DFT results

Ba3BPO3 [P63/mmc], +2% biaxial strain in the (0001) plane, other dimensions held / DFT-LDA / mean electronic relative permittivity 5.288 / long-wavelength refractive index (mean over directions) 2.300
TiVO4 [I-4m2], pressure: 12 GPa / GGA-PBEsol / calculated band gap 0.00 eV
NbCoCu [Imma] / r²SCAN (remark: doubtful: the cells may be in different spin or electronic states, so their differences needn't come from the stated change) / formation energy 0.02 eV/atom
rutile SnO2, +1% (001) biaxial strain / PBE+D3(BJ) / energy relative to the unstrained cell 2.128 meV/atom / mean in-plane stress, positive in tension 2.774 GPa
HfSeTe, free-standing 2D crystal, ε_biax = +3.6% in plane / GGA-PBE (remark: doubtful: the k-mesh, or the interpolation on it, may be too coarse) / lowest optical phonon at the zone centre (negative if imaginary) -58.62 cm⁻¹
MgZn4O5 [C2/m], uniaxial strain ∥ [001]: +2.25%, transverse dimensions constant / GGA-PBEsol / energy relative to the unstrained cell 4.575 meV/atom / uniaxial stress, positive in tension 6.689 GPa
Hf2ZrSe6 [P-31m], pressure: 1.5 GPa / PBE+D3(BJ) (remark: without LO-TO splitting) / highest zone-center phonon 238 cm-1
NbMoSe2Te2, free-standing 2D crystal / GGA-PBE / density of states within about 0.2 eV of the Fermi level 0.826 states/eV per atom
La3FeAl2O9 [P4/mmm], -1.5% uniaxial strain parallel to [001] / GGA-PBE / lattice constant a 3.831 Å / lattice constant c 11.35 Å / density 6.683 g/cm³ / mean distance to the nearest neighbour 2.055 Å / shortest distance from O to its first shell of neighbours 1.867 Å / longest distance from O to its first shell of neighbours 1.934 Å
CaCuOTe [Cmcm] / MACE-MPA-0 (machine-learned potential) / lowest optical phonon at the zone centre (negative if imaginary) -36.60 cm⁻¹
SmOCl [P4/nmm], +0.8% (110) biaxial strain / PET-OMat-S (machine-learned potential) / energy relative to the unstrained cell 1.057 meV/atom / mean in-plane stress, positive in tension 1.125 GPa
TaTiS2Se2 [P3m1] / SevenNet-l3i5 (machine-learned potential) (remark: doubtful: it includes the strain energy of another functional's geometry) / formation energy -0.99 eV/atom
V4Fe4Ga7 [I4/mmm] / GGA-PBE / largest spin moment on one atom 1.760 μB
Ni2InBi [Pmn21] / revTPSS / density of states within about 0.2 eV of the Fermi level 0.606 states/eV per atom
W4SiGe5 [Imm2] / GGA-PBE / formation energy 0.83 eV/atom
KAg2I3 [Cmcm] / GGA-PBEsol / transverse speed of sound in a polycrystal 1.106 km/s / elastic Debye temperature 111.5 K
SrPd2As2 [P4/nmm] / GGA-PBE (remark: doubtful: it includes the strain energy of another functional's geometry) / formation energy -0.74 eV/atom
CsCl-type InRh / PET-OMat-S (machine-learned potential) (remark: without LO-TO splitting) / highest zone-center phonon 164 cm-1
CoMoGe2 [P21], uniaxial strain ∥ [010]: +2%, transverse dimensions constant / PET-OMAD-S (machine-learned potential) / energy relative to the unstrained cell 4.945 meV/atom / uniaxial stress, positive in tension 5.676 GPa
Fe3CoB2 [Fmm2], +2.4% uniaxial strain along [010] / PBE+rVV10L / magnetic moment 1.10 μB/atom
Hf2CN [R-3m], uniaxial strain ∥ [100]: +1%, transverse dimensions constant / CHGNet 0.3.0 (machine-learned potential) / energy relative to the unstrained cell 1.597 meV/atom / uniaxial stress, positive in tension 4.185 GPa
HfMoWTiO8 [Pmmm], +1% biaxial strain in the (100) plane / PET-OMat-S (machine-learned potential) (remark: doubtful: it relaxed to a cell whose proportions differ from the given one's by over 8%) / volume 12.1 Å³/atom
RbAsF6 [R-3] / GW (G0W0 from PBE) / calculated smallest direct gap 10.25 eV
AgZn3 [P-6m2], +2.4% (0001) biaxial strain / r²SCAN / mean in-plane stress, positive in tension 4.022 GPa